Computed values

When ZrO2 (space group P42/nmc) (tetragonal structure, in tension along [100], other stresses relaxed) is calculated with HSE06 on r2SCAN geometries (remark: past the first instability in r2SCAN; on a coarse k-mesh that may miss the band edges), the bandgap at the r2SCAN peak stress is 5.44 eV. When cleavage on the (11-20) plane of SiO$_{2}$ (space group P3$_{1}$21, #152) (α-quartz structure, a corrugated cut whose sides interlock by 1.05 Å, with O outermost on both sides) is calculated with r2SCAN (remark: on a k-mesh that may miss the band edges), the computed E$_{g}$ (rigid opening δ = 0.15 Å) is 6.41 eV, the computed E$_{g}$ (rigid opening δ = 0.3 Å) is 6.02 eV, the computed E$_{g}$ (rigid opening δ = 0.45 Å) is 5.45 eV, the computed E$_{g}$ (rigid opening δ = 0.56 Å) is 4.94 eV, the computed E$_{g}$ (rigid opening δ = 0.6 Å) is 4.73 eV and the computed E$_{g}$ (rigid opening δ = 0.8 Å) is 3.65 eV. We ran r2SCAN on cleavage through a sheet of Si on N sites in the (10-10) plane of AlN (space group P6$_{3}$mc, #186) (wurtzite structure, 1.62 Si per nm² or 1 per 4 primitive cells of the plane, neutral cell, cut between atomic planes 1.79 Å apart, with Al and N outermost on both sides) (remark: on a k-mesh that may miss the band edges) and found that its computed E$_{g}$ (rigid opening δ = 0.25 Å) is 0.90 eV, its computed E$_{g}$ (rigid opening δ = 0.45 Å) is 0.92 eV, its computed E$_{g}$ (rigid opening δ = 0.65 Å) is 0.90 eV, its computed E$_{g}$ (rigid opening δ = 0.9 Å) is 0.86 eV, its computed E$_{g}$ (rigid opening δ = 1.4 Å) is 0.83 eV and its computed E$_{g}$ (rigid opening δ = 2.2 Å) is 0.86 eV.